Calculated properties

With r2SCAN, we obtain for monoclinic copper difluoride an average vibrational frequency of the copper atoms of 214 1/cm and an average vibrational frequency of the fluorine atoms of 299 1/cm. With r2SCAN+rVV10, we obtain for β-anhydrous magnesium chloride in P-3m1, #164 (600 K) an intragranular κ_lat along the a axis (grain size 100 nm) of 4.2 W/m·K, a b-axis lattice thermal conductivity of a single 100 nm grain of 4.2 W/m·K and an intragrain lattice thermal conductivity along c for a grain size of 100 nm of 0.55 W/m·K. With r2SCAN+rVV10, we obtain for orthorhombic GaSbSe5Sr2 in Cmc2_1, #36 (300 K) a κ_L,a of 1.9 W/m·K, a κ_L along b of 0.65 W/m·K and a c-axis lattice thermal conductivity of 0.80 W/m·K. Calculations on NdIr2B2 in Fddd with r2SCAN yield a mean linear expansion coefficient α at 1000 K of 7.0 ppm/°C and a mean linear expansion coefficient α at 1300 K of 7.1 ppm/°C. With r2SCAN, we obtain for LHO pyrochlore an rms vibrational amplitude of lanthanum along a single axis at T = 0 K of 0.035 angstrom, an rms vibrational amplitude of hafnium along a single axis at T = 0 K of 0.027 angstrom and an rms vibrational amplitude of oxygen along a single axis at T = 0 K of 0.057 angstrom. With r2SCAN, we obtain for tetragonal B3Fe5 in I4/mcm, #140 a vibrational free energy at 50 K of 65 meV per atom, a vibrational free energy at 100 K of 64 meV per atom, a vibrational free energy at 200 K of 57 meV per atom, a vibrational free energy at 298 K of 42 meV per atom, a vibrational free energy at 600 K of -39 meV per atom and a vibrational free energy at 1000 K of -203 meV per atom. Calculations on orthorhombic AsIrS in Pca2_1, #29 with r2SCAN with spin–orbit coupling yield a ratio of electrical conductivity to relaxation time at 900 K without doping of 0.00046 ×10¹⁸ per Ω m s. Calculations on tetragonal Ag2MgSnTe4 in I-42m, #121 with r2SCAN with spin–orbit coupling (remark: The undoped crystal's own electrons and holes change the coefficient by 10 μV/K or more up to 10¹⁹ per cm³ at 600 K and up to 10¹⁹ at 900 K, and the second set's often at heavier doping and lower temperature too. Those values, of which some even have their sign reversed, hang on the gap, and on giving electrons and holes the same relaxation time. r2SCAN usually makes a gap too narrow. HSE06 gives these bands a gap of 0.64 eV) yield a Seebeck coefficient S of the undoped material at 300 K of -298 uV/K, a Seebeck coefficient S of the undoped material at 600 K of -144 uV/K and a Seebeck coefficient S of the undoped material at 900 K of -69 uV/K. With r2SCAN+U, we obtain for farringtonite-type Co3(PO4)2 in P21/c (at 600 K) a κ_L,a of 2.5 W/m·K, a κ_L along b of 1.6 W/m·K and a c-axis lattice thermal conductivity of 2.3 W/m·K. With HSE06, we obtain for BiCu3O2(SeO3)2Cl in Pmmn a high-frequency relative permittivity of 3.97, a refr. index of 1.99, an optical birefringence of 0.090, a normal-incidence reflectivity from ε_∞ of 0.110 and an electronic part of the polarisability (α_el) of 25.9 Å³ per formula unit. Calculations on AlTe in P63/mmc with r2SCAN+rVV10 yield a frequency of the highest phonon mode of 438 1/cm, an average phonon wavenumber of 185 1/cm, a Debye characteristic temperature from the first moment of the phonon spectrum of 355 K, a largest phonon band gap of 96 1/cm, a zero-point energy correction of 34.4 meV per atom and a specific heat at constant volume at 298 K of 0.296 J/g·K. With r2SCAN+U, we obtain for CrSiF6 in P-1 (remark: without LO-TO splitting) a highest optical phonon frequency at Γ of 793 1/cm. With r2SCAN+rVV10, we obtain for tetragonal Ag2GeMgTe4 in I-42m, #121 an rms vibrational amplitude of silver along a single axis at T = 0 K of 0.055 angstrom, an rms vibrational amplitude of magnesium along a single axis at T = 0 K of 0.066 angstrom, an rms vibrational amplitude of germanium along a single axis at T = 0 K of 0.045 angstrom and an rms vibrational amplitude of tellurium along a single axis at T = 0 K of 0.044 angstrom. Calculations on Dy2O3 in P-3m1 (at 300 K) with r2SCAN yield a third-order force as a percentage of the second-order force for classical thermal displacements of 15, a 4ph percentage of the scattering rate of heat-carrying modes of 13 and an off-diagonal contribution to lattice thermal conductivity in percent of 5. Calculations on Ti 2p core-level photoemission in ilmenite magnesium titanium trioxide (reference: titanium, in space group 194) with r2SCAN yield an electron binding energy with the valence band edge E_v taken as zero of 454.89 eV, a XPS chemical shift of 1.09 eV, an initial-state term of the binding energy shift ΔE_B of -1.00 eV and a final-state contribution to the core-level shift of 2.09 eV. With r2SCAN, we obtain for rhombohedral F6InZn in R-3, #148 (remark: may be too low, without LO-TO splitting) a frequency of the highest phonon mode of 563 1/cm.